First-principles data

formula, symmetry, case, method, remark, highest optical phonon frequency at Γ [cm⁻¹]
Rb4Br3Cl, Im-3m, on the lattice of Cs4Br3Cl, r²SCAN+D4, without LO-TO splitting, 80